Calculated properties

When orthorhombic ordered TiTaSi1.5Ge0.5 (Pmm2) is calculated with DFT (PBE), the density of states within about 0.2 eV of the Fermi energy is 0.503 states/eV per atom. We ran DFT (PBE) on TiNbGa2 (Pmmm) and found that its density of states within about 0.2 eV of the Fermi energy is 0.537 states/eV per atom and its avg. Fermi velocity v_F is 4.534 10⁵ m/s. We ran DFT-LDA on CsCl-type TiRu and found that its density of states within about 0.2 eV of the Fermi energy is 0.277 states/eV per atom and its avg. Fermi velocity v_F is 6.859 10⁵ m/s. We ran DFT (PBEsol) on Ti2NbVN4 (R3m) (-1.5% biaxial strain in the (10-10) plane) and found that its density of states within about 0.2 eV of the Fermi energy is 0.490 states/eV per atom, its ΔE vs. the undeformed cell is 8.024 meV/atom and its average in-plane stress (tensile positive) is -9.079 GPa. When orthorhombic BiSbS3 (Immm) is calculated with TPSS, the density of states within about 0.2 eV of the Fermi energy is 0.237 states/eV per atom. We ran r2SCAN+SOC on ThAu (Cmcm) (+1.5% biaxial strain in the (001) plane, other dimensions held) and found that its density of states within about 0.2 eV of the Fermi energy is 1.046 states/eV per atom and its avg. Fermi velocity v_F is 3.131 10⁵ m/s. When Ti (Fm-3m) is calculated with WC, the density of states within about 0.2 eV of the Fermi energy is 1.652 states/eV per atom, the avg. Fermi velocity v_F is 3.560 10⁵ m/s and the energy relative to the body-centred cubic (bcc) structure is -34.98 meV/atom. We ran BLYP on orthorhombic AuIrLi (Imma) (-3.6% strain along the [100] axis, no transverse cell relaxation) and found that its density of states within about 0.2 eV of the Fermi energy is 0.342 states/eV per atom. We ran r2SCAN meta-GGA on HfZrNi2Si4 (Pm) and found that its density of states within about 0.2 eV of the Fermi energy is 0.254 states/eV per atom. When monoclinic AgW3Ta (Cm) (under 2.5 GPa) is calculated with DFT (PBE), the density of states within about 0.2 eV of the Fermi energy is 0.639 states/eV per atom. When L10 FeNi (P4/mmm) is calculated with RPBE, the density of states within about 0.2 eV of the Fermi energy is 0.608 states/eV per atom, the avg. Fermi velocity v_F is 4.785 10⁵ m/s, the spin polarisation in the vicinity of the Fermi level is -34.85 % and the maximum spin magnetic moment on a single atom is 2.594 μ_B. Measurements on Fe0.5Ni0.5 (alloy, Fm-3m) find an ordered moment of 2.6 μB (for Fe, neutron diffraction and magnetometry). When A15 V3Si (under 8 GPa) is calculated with LAK, the density of states within about 0.2 eV of the Fermi energy is 1.372 states/eV per atom. When trigonal MoHfS2Te2 (P3m1) is calculated with optB88-vdW, the density of states within about 0.2 eV of the Fermi energy is 0.354 states/eV per atom. When orthorhombic MoZrSi2 (Pmmm) is calculated with DFT (PBE), the density of states within about 0.2 eV of the Fermi energy is 0.596 states/eV per atom and the avg. Fermi velocity v_F is 4.966 10⁵ m/s. When TaTi3Si4 (Pmmm) (+1.6% biaxial strain in the (001) plane) is calculated with DFT-LDA, the density of states within about 0.2 eV of the Fermi energy is 0.611 states/eV per atom, the ΔE vs. the undeformed cell is 3.563 meV/atom and the average in-plane stress (tensile positive) is 2.522 GPa. When FeB-type HfSi is calculated with r2SCAN meta-GGA, the density of states within about 0.2 eV of the Fermi energy is 0.194 states/eV per atom.